First-principles data

At the rev-vdW-DF2 level, GeTiO3 (R-3) (-3% biaxial strain in the (0001) plane, other dimensions held) shows a harmonic mean of the directional hole effective masses of 0.563 m0, an E(ε) − E(0) of 21.82 meV per atom and a mean in-plane stress (negative in compression) of -8.326 GPa.

At the DFT-PBE level, HfSn2SiO8 (Pmmm) (+2% biaxial strain in the (001) plane) shows a harmonic mean of the directional hole effective masses of 2.148 m0.

According to DFT-r2SCAN, MgZnHgTe3 (Imm2) (+2% biaxial strain in the (001) plane) has a harmonic mean of the directional hole effective masses of 0.245 m0, an E(ε) − E(0) of 3.674 meV per atom and a mean in-plane stress (negative in compression) of 0.876 GPa.

At the revTPSS level, BaPbTi2O6 (I4mm) (remark: doubtful) shows a harmonic mean of the directional hole effective masses of 0.886 m0.

At the optB88-vdW level, Sr2HfZrO6 (C2/m) (remark: doubtful) shows a harmonic mean of the directional hole effective masses of 2.286 m0.

At the DFT-PBE level, SnSi2O6 (C222) (-1.5% biaxial strain in the (100) plane) (remark: doubtful) shows a harmonic mean of the directional hole effective masses of 2.812 m0.

At the DFT-r2SCAN level, K2Li8TaNbO10 (P1) (+1.6% biaxial strain in the (010) plane, other dimensions held) (remark: doubtful) shows a harmonic mean of the directional hole effective masses of 2.391 m0.

At the rev-vdW-DF2 level, InI (Cmcm) (+1.6% uniaxial strain along [010], other dimensions held) shows a harmonic mean of the directional hole effective masses of 0.286 m0.

According to PBE+D3(BJ), Mg2GeSnN4 (Pc) (-1% biaxial strain in the (001) plane) has a harmonic mean of the directional hole effective masses of 0.518 m0, an E(ε) − E(0) of 2.093 meV per atom and a mean in-plane stress (negative in compression) of -2.515 GPa.

At the mBJ level, Ba3Ti2SnO9 (Cm) (remark: doubtful) shows a harmonic mean of the directional hole effective masses of 1.465 m0.

At the DFT-r2SCAN level, Pb3CdSe4 (C2/m) (+3% biaxial strain in the (100) plane, other dimensions held) shows a harmonic mean of the directional hole effective masses of 0.270 m0, an E(ε) − E(0) of 16.15 meV per atom and a mean in-plane stress (negative in compression) of 2.939 GPa.

At the DFT-PBEsol level, bridgmanite (magnesium metasilicate) (+1.5% uniaxial strain along [100]) shows a harmonic mean of the directional hole effective masses of 1.404 m0, an E(ε) − E(0) of 2.402 meV per atom and a σ_uniaxial (tensile > 0) of 6.601 GPa.

At the DFT (LDA) level, InGa2N3 (Cmc2_1) shows a harmonic mean of the directional hole effective masses of 0.307 m0.

At the DFT-r2SCAN level, BaSrHfTiO6 (Pmm2) (remark: doubtful) shows a harmonic mean of the directional hole effective masses of 1.290 m0.

According to DFT (LDA), YSbO4 (I41/amd) (remark: doubtful) has a harmonic mean of the directional hole effective masses of 2.628 m0.

According to DFT-PBEsol, n = 2 Ruddlesden–Popper Sr3Ti2O7 has a harmonic mean of the directional hole effective masses of 1.370 m0.

At the DFT-PBEsol level, Zn4SeTe3 (Pmm2) (remark: doubtful) shows a harmonic mean of the directional hole effective masses of 0.192 m0.

At the GFN1-xTB (tight binding) level, a 2D sheet of W2MoS4Se2 (+1% biaxial strain in its plane) shows a harmonic mean of the directional hole effective masses of 1.248 m0, an E(ε) − E(0) of 2.274 meV per atom and a mean normal membrane stress (tension positive) of 1.172 N/m.

According to DFT-PBE, GaAl7N8 (P3m1) has a harmonic mean of the directional hole effective masses of 0.798 m0.

According to DFT-PBE, CsCl-type thallous chloride has a harmonic mean of the directional hole effective masses of 0.370 m0. As measured, it has a hole mass of 0.58 m_e (along [100], polaron mass, X point, parallel to 100, cyclotron resonance).

At the DFT-PBEsol level, Pb2ZrHfO6 (P4/mmm) (on the lattice of Pb2ZrTiO6) shows a harmonic mean of the directional hole effective masses of 0.417 m0.

At the PBEsol+U level, Pb2SnTiO6 (P4mm) shows a harmonic mean of the directional hole effective masses of 0.675 m0.

According to DFT-PBEsol, MnSe (manganese(II) selenide) (R-3m) (+1% biaxial strain in the (11-20) plane) (remark: doubtful: the gap is so narrow that the bands may be inverted) has a harmonic mean of the directional hole effective masses of 0.185 m0.

At the DFT-r2SCAN level, MgCdZn3S5 (R3m) shows a harmonic mean of the directional hole effective masses of 0.598 m0.